Calculated properties

Within revPBE, delta-WN (P-6m2) is found to have a density of states within about 0.2 eV of the Fermi level of 0.530 states/eV per atom and a mean Fermi velocity of 6.866 10⁵ m/s.
TiWCu6 (Pmm2) was studied in rSCAN, where its density of states within about 0.2 eV of the Fermi level equals 0.361 states/eV per atom.
ordered Ga$_{0.4}$Al$_{0.6}$ (C2/m, No. 12) was studied in PBE, where its density of states within about 0.2 eV of the Fermi level equals 0.405 states/eV per atom.
Within PBE, the Fe-Ru-Pb compound Fe$_{2}$RuPb (Fm-3m, No. 225) is found to have a density of states within about 0.2 eV of the Fermi level of 1.165 states/eV per atom, a mean Fermi velocity of 2.890 10⁵ m/s, a spin polarisation near the Fermi level of -49.84 % and a largest spin moment on one atom of 2.244 μB.
fluorite-type PtAl2 (Fm-3m) was studied in LDA (VWN), where its density of states within about 0.2 eV of the Fermi level equals 0.394 states/eV per atom and its mean Fermi velocity equals 9.928 10⁵ m/s.
Within PBEsol, the Ca-Zr-Pd-Pb compound CaZrPd$_{2}$Pb (Cmmm, No. 65) (at 2 GPa) is found to have a density of states within about 0.2 eV of the Fermi level of 0.505 states/eV per atom.
ordered Si$_{2.5}$Ge$_{0.5}$C$_{2}$ (Imm2, No. 44) (-2% uniaxial strain along [010]) was studied in PBEsol, where its density of states within about 0.2 eV of the Fermi level equals 0.089 states/eV per atom, its energy relative to the unstrained cell equals 4.021 meV/atom and its uniaxial stress, positive in tension equals -5.438 GPa.
Ga$_{2}$NSb (P3m1, No. 156) was studied in LAK, where its density of states within about 0.2 eV of the Fermi level equals 0.229 states/eV per atom.
WCo3PtNi3 (P-4m2) was studied in vdW-DF-cx, where its density of states within about 0.2 eV of the Fermi level equals 1.086 states/eV per atom, its spin polarisation near the Fermi level equals -41.59 % and its largest spin moment on one atom equals 0.897 μB.
the Ir-Co compound IrCo$_{3}$ (Pm-3m, No. 221) was studied in SCAN, where its density of states within about 0.2 eV of the Fermi level equals 0.784 states/eV per atom, its mean Fermi velocity equals 4.300 10⁵ m/s, its spin polarisation near the Fermi level equals -29.77 % and its largest spin moment on one atom equals 1.958 μB.
Within r2SCAN+rVV10, tungsten titanium silicide (W$_{3}$TiSi$_{5}$) (Cm, No. 8) is found to have a density of states within about 0.2 eV of the Fermi level of 0.185 states/eV per atom.
Within PBEsol, the Ti-Ta-Nb-Co compound TiTaNb$_{2}$Co$_{4}$ (Amm2, No. 38) (+0.8% uniaxial strain along [001]) is found to have a density of states within about 0.2 eV of the Fermi level of 0.931 states/eV per atom, an energy relative to the unstrained cell of 0.406 meV/atom and a uniaxial stress, positive in tension of 1.274 GPa.